First-principles data

ordered Mg0.5Cd0.25Zn0.25O (#156), under 3 GPa by LDA => a-axis lattice constant 3.260 Å, c 10.61 Å, volumetric mass density 4.940 g/cm^3, avg. NN distance r_NN 1.958 Å, shortest Zn–neighbor distance in the first coordination shell 1.928 Å, distance from Zn to its farthest first-shell neighbor 1.972 Å
tetragonal BaTiO3, under biaxial strain of +2% in the (001) plane by rigid-ion Morse (force field) (remark: doubtful) => softest optical mode frequency at q = 0 (negative if unstable) 185.5 cm⁻¹
HfCoSi (#216) by MACE-MPA-0 (machine-learned potential) => softest optical mode frequency at q = 0 (negative if unstable) 197.2 cm⁻¹
Ti3MoSi3Ge (#6) by PBEsol (remark: doubtful: it relaxed to a cell whose proportions differ from the given one's by over 8%) => formation energy per atom -0.48 eV atom⁻¹